When a lanthanum atom occupying a thorium lattice site in cubic Laves phase Mg₂Th (site fraction 1/8) is calculated with HSE06 hybrid DFT, the substitution energy is -0.33 eV. When a tantalum atom occupying an yttrium lattice site (next to 12 Si) in Y₂RhSi₃ (P6₃/mmc) (site fraction 1/8) is calculated with OFR2 (remark: doubtful: it includes the strain energy of another functional's geometry), the substitution energy is 2.77 eV. We ran PET-MAD-S 1.6 (machine-learned potential) on Li substituting for Ag in CaAg2In5 (Immm) (1 in 6) and found that its substitution energy is -0.23 eV. We ran r²SCAN+D3(BJ)-ATM on a lithium atom occupying a gold lattice site in Ta₂AuAl (Immm) (site fraction 1/9) and found that its substitution energy is 1.72 eV. We ran r2SCAN meta-GGA on Cu substituting for Ni in marcasite-type NiSe2 (Pnnm) (1 in 8) and found that its substitution energy is 0.40 eV. We ran HSE06 hybrid DFT on a phosphorus atom occupying a bismuth lattice site in Na₂Li₂CaBi₂ (R-3m) (site fraction 1/8) and found that its substitution energy is 0.04 eV. We ran GGA-PBEsol on an aluminum atom occupying an indium lattice site in PdZnIn₄ (P4/mmm) (site fraction 1/16) and found that its substitution energy is 0.04 eV. We ran vdW-DF-cx on a chlorine atom occupying a sulfur lattice site in Zr₂PS₂ (R-3m) (site fraction 1/14) (remark: doubtful: it includes the strain energy of another functional's geometry) and found that its substitution energy is -0.47 eV. When an antimony atom occupying a tellurium lattice site in YAsTe (Pnma) (site fraction 1/8) is calculated with DFT-LDA (remark: doubtful), the substitution energy is 1.34 eV. We ran SG4 on a chlorine atom occupying a selenium lattice site (site 2 of 2) in La₆IrP₂Se₃ (P-1) (site fraction 1/9) and found that its substitution energy is 0.34 eV. When a silicon atom occupying a germanium lattice site in Ca₃Ru₄Ge₄ (I-43m) (site fraction 1/12) is calculated with GGA-PBEsol, the substitution energy is -0.42 eV. When a phosphorus atom occupying a tellurium lattice site (next to 3 Ge and 3 Te) in GeSb₂Te₄ (GST124) (R-3m) (site fraction 1/16) is calculated with GGA-PBEsol, the substitution energy is 0.83 eV. When an antimony atom occupying a selenium lattice site (next to 3 Cu and 1 Ta) in Cu₆TaNbSe₈ (I-4m2) (site fraction 1/16) is calculated with SevenNet-l3i5 (machine-learned potential), the substitution energy is 1.63 eV. We ran r2SCAN meta-GGA on a mercury atom occupying a thallium lattice site (site 1 of 4) in Tl₄SiS₄ (Cc) (site fraction 1/16) and found that its substitution energy is 1.41 eV. We ran HSE06 hybrid DFT on an antimony atom occupying a tellurium lattice site (site 3 of 3) in Cu₂SiTe₃ (Cc) (site fraction 1/18) and found that its substitution energy is 1.35 eV. When Fe substituting for Zr in 1T-ZrTe2 (P-3m1) (1 in 9) is calculated with r²SCAN+rVV10, the substitution energy is 3.77 eV. When Pb substituting for Sn (site 2 of 2) in Ba4Sn3O10 (I4/mmm) (1 in 6) is calculated with optB88-vdW (remark: doubtful: it includes the strain energy of another functional's geometry), the substitution energy is 2.18 eV. We ran GGA-PBEsol on a tin atom occupying a selenium lattice site in CdSe (cadmium selenide) (Fm-3m) (site fraction 1/16) (remark: doubtful) and found that its substitution energy is 2.16 eV. When a silicon atom occupying an aluminum lattice site (next to 9 Al and 3 Mo) in MoAl₅ (R-3c) (site fraction 1/40) is calculated with GGA-PBEsol, the substitution energy is 0.46 eV. We ran GGA-PBEsol on Bi substituting for Ti in MgLu2TiO6 (P21/c) (1 in 4) and found that its substitution energy is 8.29 eV. We ran GGA-PBEsol on a sodium atom occupying an yttrium lattice site in fergusonite yttrium orthovanadate (site fraction 1/4) (remark: doubtful: it relaxed to a cell whose proportions differ from the given one's by over 8%) and found that its substitution energy is 9.34 eV. We ran r2SCAN meta-GGA on a tin atom occupying a zinc lattice site in Y₄Au₃Zn (P4/mmm) (site fraction 1/4) and found that its substitution energy is -0.63 eV. We ran r²SCAN+SOC on Ta substituting for Sc (site 3 of 3) in Sc5ZrRu6 (C2/m) (1 in 10) (remark: doubtful: it includes the strain energy of another functional's geometry) and found that its substitution energy is -0.75 eV. We ran MS-PBEl on a mercury atom occupying a zinc lattice site in ZnSnAsSb (Cc) (site fraction 1/8) (remark: doubtful: it includes the strain energy of another functional's geometry) and found that its substitution energy is 0.38 eV. When Si substituting for Al (site 2 of 3) in Al2S3 (R-3) (1 in 16) is calculated with DFT-LDA (remark: doubtful: it includes the strain energy of another functional's geometry), the substitution energy is 2.48 eV. We ran HSE06 hybrid DFT on an aluminum atom occupying a tin lattice site (site 2 of 3) in Ir₅Sn₇ (I4mm) (site fraction 1/21) (remark: doubtful: it includes the strain energy of another functional's geometry) and found that its substitution energy is -0.54 eV. We ran PET-OMat-S (machine-learned potential) on a bismuth atom occupying a tungsten lattice site (site 2 of 2) in NbW₂MoS₈ (Pmm2) (site fraction 1/4) (remark: doubtful: it includes the strain energy of another functional's geometry) and found that its substitution energy is 5.55 eV. We ran AM05 on a tantalum atom occupying a scandium lattice site in rocksalt scandium monosulfide (Fm-3m) (site fraction 1/16) (remark: doubtful: it includes the strain energy of another functional's geometry) and found that its substitution energy is 3.37 eV. When a cadmium atom occupying a mercury lattice site in Ag₂HgGeTe₄ (I-4) (site fraction 1/4) is calculated with r2SCAN meta-GGA, the substitution energy is -0.69 eV. When Cu substituting for Au in Pd2AuSe3 (P-3m1) (1 in 6) is calculated with GGA-PBEsol, the substitution energy is 0.30 eV. When Ir substituting for Co (next to 4 Co and 8 Pt) in FeCo3Pt4 (I4/mmm) (1 in 12) is calculated with GGA-PBEsol, the substitution energy is 0.42 eV. When a selenium atom occupying a bromine lattice site (1-fold site) in Rb₂TeBr₆ (rubidium hexabromotellurate) (I4/m) (site fraction 1/24) is calculated with r2SCAN meta-GGA, the substitution energy is 2.23 eV.